Calculated properties

[r2SCAN] hexagonal Hf3N (space group P6_322): zz component of the Hf electric-field-gradient tensor in its principal axis system = -19.4 ×10²¹ V/m², (V_xx − V_yy)/V_zz at the Hf site = 0.01, absolute value of the nuclear quadrupole coupling constant of hafnium = 1577 MHz, max. NQR freq. (Hf) = 338 MHz, zz component of the N electric-field-gradient tensor in its principal axis system = -0.18 ×10²¹ V/m², (V_xx − V_yy)/V_zz at the N site = 0.00
[r2SCAN] La2RhPt3As4 (space group P-4m2): zz component of the La electric-field-gradient tensor in its principal axis system = -1.09 ×10²¹ V/m², (V_xx − V_yy)/V_zz at the La site = 0.10, absolute value of the nuclear quadrupole coupling constant of lanthanum = 5.41 MHz, max. NQR freq. (La) = 1.16 MHz, zz component of the Rh electric-field-gradient tensor in its principal axis system = -2.04 ×10²¹ V/m², (V_xx − V_yy)/V_zz at the Rh site = 0.00
[r2SCAN] monoclinic Al2Pd8Mn (space group C2/m): zz component of the Mn electric-field-gradient tensor in its principal axis system = -1.89 ×10²¹ V/m², (V_xx − V_yy)/V_zz at the Mn site = 0.34, absolute value of the nuclear quadrupole coupling constant of manganese = 15.1 MHz, max. NQR freq. (Mn) = 4.43 MHz, zz component of the Al electric-field-gradient tensor in its principal axis system = -1.04 ×10²¹ V/m², (V_xx − V_yy)/V_zz at the Al site = 0.50
[r2SCAN+rVV10] ZnSO4·4H2O (space group P21/c): zz component of the Zn electric-field-gradient tensor in its principal axis system = -1.06 ×10²¹ V/m², (V_xx − V_yy)/V_zz at the Zn site = 0.89, absolute value of the nuclear quadrupole coupling constant of zinc = 3.12 MHz, max. NQR freq. (Zn) = 0.841 MHz, zz component of the S electric-field-gradient tensor in its principal axis system = -1.07 ×10²¹ V/m², (V_xx − V_yy)/V_zz at the S site = 0.71
[r2SCAN] tetragonal Al3ZnSr (space group I-4m2): zz component of the Sr electric-field-gradient tensor in its principal axis system = 1.88 ×10²¹ V/m², (V_xx − V_yy)/V_zz at the Sr site = 0.00, absolute value of the nuclear quadrupole coupling constant of strontium = 13.9 MHz, max. NQR freq. (Sr) = 2.31 MHz, zz component of the Zn electric-field-gradient tensor in its principal axis system = -3.57 ×10²¹ V/m², (V_xx − V_yy)/V_zz at the Zn site = 0.00
[r2SCAN] rhombohedral RhTi2C (space group R-3m): zz component of the Ti electric-field-gradient tensor in its principal axis system = -0.01 ×10²¹ V/m², zz component of the Rh electric-field-gradient tensor in its principal axis system = 7.85 ×10²¹ V/m², (V_xx − V_yy)/V_zz at the Rh site = 0.00, zz component of the C electric-field-gradient tensor in its principal axis system = 0.17 ×10²¹ V/m², (V_xx − V_yy)/V_zz at the C site = 0.00
[r2SCAN] tetragonal Pt6NiTi (space group P4/mmm): zz component of the Ti electric-field-gradient tensor in its principal axis system = -1.14 ×10²¹ V/m², (V_xx − V_yy)/V_zz at the Ti site = 0.00, absolute value of the nuclear quadrupole coupling constant of titanium = 6.79 MHz, max. NQR freq. (Ti) = 1.46 MHz, zz component of the Ni electric-field-gradient tensor in its principal axis system = -10.2 ×10²¹ V/m², (V_xx − V_yy)/V_zz at the Ni site = 0.00
[r2SCAN+rVV10] orthorhombic C2H5Li2NO6S (space group Pna2_1): zz component of the N electric-field-gradient tensor in its principal axis system = 1.96 ×10²¹ V/m², (V_xx − V_yy)/V_zz at the N site = 0.34, absolute value of the nuclear quadrupole coupling constant of nitrogen = 0.969 MHz, max. NQR freq. (N) = 0.808 MHz, zz component of the S electric-field-gradient tensor in its principal axis system = -1.12 ×10²¹ V/m², (V_xx − V_yy)/V_zz at the S site = 0.39
[r2SCAN] Ba3ThF10 (space group Cmcm): zz component of the Th electric-field-gradient tensor in its principal axis system = 37.3 ×10²¹ V/m², (V_xx − V_yy)/V_zz at the Th site = 0.77, absolute value of the nuclear quadrupole coupling constant of thorium = 2808 MHz, max. NQR freq. (Th) = 771 MHz
[r2SCAN] TaNiPd2 (space group Pmmn): zz component of the Ta electric-field-gradient tensor in its principal axis system = 12.3 ×10²¹ V/m², (V_xx − V_yy)/V_zz at the Ta site = 0.26, absolute value of the nuclear quadrupole coupling constant of tantalum = 942 MHz, max. NQR freq. (Ta) = 200 MHz, zz component of the Ni electric-field-gradient tensor in its principal axis system = 5.80 ×10²¹ V/m², (V_xx − V_yy)/V_zz at the Ni site = 0.50
[r2SCAN] trigonal Cu2PbSiS4 (space group P3_221): zz component of the Pb electric-field-gradient tensor in its principal axis system = -6.26 ×10²¹ V/m², (V_xx − V_yy)/V_zz at the Pb site = 0.98, zz component of the Cu electric-field-gradient tensor in its principal axis system = -2.05 ×10²¹ V/m², (V_xx − V_yy)/V_zz at the Cu site = 0.45, absolute value of the nuclear quadrupole coupling constant of copper = 10.9 MHz, max. NQR freq. (Cu) = 5.65 MHz
[r2SCAN] NaAg2AsO4 (space group I-42m): zz component of the As electric-field-gradient tensor in its principal axis system = 0.047 ×10²¹ V/m², (V_xx − V_yy)/V_zz at the As site = 0.00, absolute value of the nuclear quadrupole coupling constant of arsenic = 0.350 MHz, max. NQR freq. (As) = 0.175 MHz, zz component of the O electric-field-gradient tensor in its principal axis system = 12.4 ×10²¹ V/m², (V_xx − V_yy)/V_zz at the O site = 0.14